1. trigonal RuAl$_5$ in #164: PBEsol elastic stiffness c33 190.0 GPa, elastic stiffness c44 42.84 GPa, ν$_H$ 0.281, speed of sound (longitudinal, polycrystalline) 6.511 km s⁻¹, polycrystalline transverse sound velocity 3.594 km s⁻¹, elastic-constant Debye temperature T$_D$ 478.8 K
2. tetragonal CaY$_2$SnC in #123: PBEsol elastic stiffness c33 153.4 GPa, elastic stiffness c44 55.22 GPa, orientationally averaged unscreened plasma frequency 1.531 eV, unscreened plasma energy in the basal plane 1.456 eV, intraband plasma energy for polarisation parallel to the c axis 1.671 eV, mean ρ$_0$ × λ over crystal directions 95.86 10⁻¹⁶ Ω m²
3. tetragonal BaAuGa$_2$Al in #119: PBEsol elastic stiffness c33 97.36 GPa, elastic stiffness c44 29.06 GPa, ν$_H$ 0.303, speed of sound (longitudinal, polycrystalline) 3.684 km s⁻¹, polycrystalline transverse sound velocity 1.960 km s⁻¹, elastic-constant Debye temperature T$_D$ 233.6 K
4. hexagonal MgTi$_4$InN$_2$ in #187: PBEsol elastic stiffness c33 233.0 GPa, elastic stiffness c44 79.24 GPa, ν$_H$ 0.226, speed of sound (longitudinal, polycrystalline) 6.788 km s⁻¹, polycrystalline transverse sound velocity 4.038 km s⁻¹, elastic-constant Debye temperature T$_D$ 549.4 K
5. SrMg2Sn2 in I4/mmm: PBEsol elastic stiffness c33 74.46 GPa, elastic stiffness c44 10.62 GPa, ν$_H$ 0.332, speed of sound (longitudinal, polycrystalline) 3.722 km s⁻¹, polycrystalline transverse sound velocity 1.865 km s⁻¹, elastic-constant Debye temperature T$_D$ 206.2 K
6. tetragonal BaAuZnGa$_2$ in #119: HSE06 elastic stiffness c33 69.28 GPa, elastic stiffness c44 27.55 GPa, ν$_H$ 0.312, speed of sound (longitudinal, polycrystalline) 3.319 km s⁻¹, polycrystalline transverse sound velocity 1.734 km s⁻¹, elastic-constant Debye temperature T$_D$ 203.5 K
7. trigonal LiSnAs in #156: vdW-DF-C09 elastic stiffness c33 19.78 GPa, elastic stiffness c44 11.39 GPa, ν$_H$ 0.257
8. CaAuMgSi2 in I-4m2: PBEsol elastic stiffness c33 170.7 GPa, elastic stiffness c44 55.78 GPa, ν$_H$ 0.246, speed of sound (longitudinal, polycrystalline) 5.111 km s⁻¹, polycrystalline transverse sound velocity 2.967 km s⁻¹, elastic-constant Debye temperature T$_D$ 367.8 K